Simulation summary

harmonic transition-state theory on r2SCAN+rVV10//rev-vdW-DF2 predicts that the dissociation of Ta(NH3)Cl3* into Ta(NH2)Cl3* and H* on N-terminated ε-TaN(10-11) (remark: the same calculation in rev-vdW-DF2 missed its lab check on barriers; further bonds break past the saddle) has a log10(k1/s⁻¹), forward step, T = 200 °C of 6.2, a log10(k1/s⁻¹), forward step, T = 300 °C of 7.2, a log10(k1/s⁻¹), forward step, T = 400 °C of 8.0 and a log10(k_rev/s⁻¹) at 300 °C, per site at unit coverages of -4.7.
HSE06-D3(BJ)//r2SCAN+rVV10 gives the reaction O-H* + HfCl4 → O-HfCl3* + HCl at a full inhibitor layer of trimethoxy(propyl)silane (bound by Si(nPr)(OMe)3 + H* → SiC5H13O2* + CH4O; 2.8 per nm²) on amorphous SiO2 with 4.1 OH/nm² (1.45 nm² cell) (remark: not checked against measurements; one patch of a glass that a learned potential made; the separated products may be too high; the slab has a lower form) a ΔEr for non-interacting reactants going to non-interacting products of 0.52 eV.
GGA-PBEsol gives P42/nmc-phase HfO2 with 6.25% Al cation substitution, charge-compensated by vacancies on 1.56% of O sites, plus uncompensated vacancies on another 1.56% of O sites (stress-free, one quasi-random Hf30Al2O62 cell) (remark: not checked against measurements; the tetragonal cell is distorted, and is tetragonal only on average; the cell is held, and may deform if free) a tr(ε∞)/3 of 5.22.
r²SCAN gives Zr on Ga's site next to interstitial O in β-Ga2O3 (C2/m) (charge +1, at a 6-fold site of Ga and a 3-fold site of O, C1 symmetry) (remark: the structure may be metastable in r2SCAN) an O–O bond length at the defect (80-site supercell, single k-point) of 1.522 Å and a net integrated spin magnetization of 0 μ_B.
transition-state theory on r2SCAN+rVV10 predicts that (diisopropylamino)silane adsorbed on amorphous Si3N4 surface with 4.3 NH2 nm⁻² and 4.3 NH nm⁻² (1.16 nm² cell, gas at 10 Pa) (remark: not checked against measurements; one patch of a glass that a learned potential made; the slab has a lower form) has a log10 of the equilibrium fractional coverage by the intact molecule at 250 °C, ignoring reactions of -8.0.
DFT-LDA gives tetragonal (P42/nmc) ZrO2 with Y on 12.5% of the cation sites and compensating vacancies on 3.12% of the O sites (clamped to the polar phase's (111) plane at +2% biaxial strain, in its own lowest orientation, one quasi-random Zr28Y4O62 cell) (remark: not checked against measurements; the tetragonal cell is distorted, and is tetragonal only on average) a tr(ε∞)/3 of 5.35.
ωB97M-V//ωB97X-D3(BJ) gives gaseous AlCl3(NCMe) (name: (acetonitrile)trichloroaluminium) (remark: not checked against measurements) a VIE of 10.57 eV, a first adiabatic ionization energy of 9.88 eV, a vertical EA of 0.02 eV, an EA (adiabatic) of 1.23 eV and an E(neutral) − E(anion) at the anion's equilibrium geometry of 2.92 eV.
ωB97M-V//ωB97X-D3(BJ) predicts that the gas-phase electron-impact dissociative ionization Mg(OH)2 + e⁻ → OH⁺ + Mg(OH) + 2e⁻ (remark: not checked against measurements) has a thermochemical onset at 0 K of 17.68 eV.